Calculated properties

[RPBE//rev-vdW-DF2] elementary step HCOOH* → CHOH* + O* on EtCp-covered Rh(111) (1.9 EtCp nm⁻²), supercell area of 1.57 nm² (remark: the clean surface's cell may differ in width): coverage-induced shift of the transition-state energy from its clean-surface value, both relative to the gas phase = -0.20 eV